V<sub>2</sub>ZrK<sub>2</sub>O<sub>8</sub> (P-3)
functional: r2SCAN
average partial charge on potassium by Bader partitioning: 0.89 e
average partial charge on zirconium by Bader partitioning: 2.75 e
average partial charge on vanadium by Bader partitioning: 2.26 e
average partial charge on oxygen by Bader partitioning: -1.13 e

AuAg<sub>6</sub>Ge (Amm2)
functional: r2SCAN
real dielectric function ε<sub>1</sub>(633 nm): -17
Im(ε) at 633 nm: 14

Sn<sub>2</sub>Rh<sub>3</sub>Mg<sub>2</sub> (R3m)
functional: r2SCAN
compression modulus: 129 GPa

Rb<sub>2</sub>SeCl<sub>4</sub> (I4/mmm)
functional: r2SCAN+rVV10
minimum Se–Cl interatomic distance: 2.46 angstrom
minimum Rb–Cl interatomic distance: 3.33 angstrom

Ba<sub>7</sub>SiO<sub>13</sub>B<sub>3</sub>Br (P6<sub>3</sub>mc)
functional: r2SCAN
C<sub>11</sub>: 100 GPa
C<sub>12</sub>: 50.5 GPa
C<sub>13</sub>: 52.1 GPa
C<sub>33</sub>: 132 GPa
C<sub>44</sub>: 34.4 GPa

Au<sub>2</sub>PdCa<sub>4</sub> (R-3m)
functional: r2SCAN
density of states at the Fermi level: 0.62 per eV per atom

C12H14N2 (P21)
functional: r2SCAN+rVV10
mean C Bader volume: 10.4 Å^3
mean H Bader volume: 6.4 Å^3
mean N Bader volume: 14.3 Å^3

Sn<sub>2</sub>BiRbCl<sub>8</sub> (P-1)
functional: r2SCAN+rVV10
minimum Sn–Cl interatomic distance: 2.52 angstrom
minimum Bi–Cl interatomic distance: 2.69 angstrom
minimum Rb–Cl interatomic distance: 3.19 angstrom

CaCuV2O7 (P2/c)
functional: r2SCAN shifted to the HSE06 gap
refractive index along the a axis at 589 nm: 1.87
refractive index along the b axis at 589 nm: 2.08
refractive index n<sub>c</sub> at 589 nm: 2.10

LaSr<sub>2</sub>Te<sub>3</sub> (P-3m1)
functional: r2SCAN+rVV10
σ<sub>abs</sub>/V for a small spherical nanoparticle in water at λ = 400–700 nm: 4.2 μm²/μm³
σ<sub>abs</sub>/V for a small spherical nanoparticle in water at λ = 700–1350 nm: 15 μm²/μm³

C10H8Cl2N2O2 (Cc)
functional: r2SCAN+rVV10
ΔE<sub>hull</sub>: 332 meV per atom
atomization energy per atom: 4.93 eV/atom
theoretical density: 1.73 g/cm3

PtLa (Cmcm)
functional: r2SCAN
La-5d N(E<sub>F</sub>) per eV per La atom: 0.92
La-4f N(E<sub>F</sub>) per eV per La atom: 0.093
Pt-5d N(E<sub>F</sub>) per eV per Pt atom: 0.12